Calculated properties

At the SevenNet-0 (machine-learned potential) level, the (1 0 0) facet of MoTi4 [P21/m] (film thickness 8.9 Å) (remark: doubtful) shows a specific surface energy of 2.03 J/m².
At the HISS level, a neutral O self-interstitial in GdSiO [C2/m] (24-atom simulation cell) shows a calculated largest energy gap near the Fermi level of 1.302 eV, a calculated electronic gap between occupied and empty levels of 1.302 eV, a cell spin magnetic moment of 0.000 μB and a highest spin magnetic moment among all atomic sites of 6.928 μB.